Computed values

the aqueous cleavage of the Si-N bond of Si(NH2)2(OH)-NHSiH3 (a cluster model of silicon nitride) by NH3, 3 further explicit waters, etchant at 1 mol/L, associative path by ωB97M-V/SMD//B3LYP-D4 (remark: this method missed its lab check) → relative electronic energy of the pre-reactive complex (separated reactants set to zero) -40.2 kJ/mol, electronic energy of TS1 (Si–N bond formation) relative to the isolated reactants -11.6 kJ/mol, electronic energy of formation of the first intermediate (adduct) from the isolated reactants -27.9 kJ/mol, ΔE(TS2, H transfer) relative to separated reactants 17.3 kJ/mol, electronic energy of the adduct intermediate IM2 with respect to the separated reactants 9.2 kJ/mol, electronic energy of the third transition state (hydrogen transfer) with respect to the separated reactants 12.7 kJ/mol
alpha-quartz SiO2 [P3221], Hf on Si's site next to a vacancy of O, charge -1, spin 1/2, about C1 symmetry, nucleus: O with 2 Si at 1.61 to 1.62 Å, 3.5 Å from the atom with the most spin by DFT-HSE06 (remark: a lower, rearranged state exists) → net p-electron spin within the atom's projector augmented-wave sphere 0.004 electrons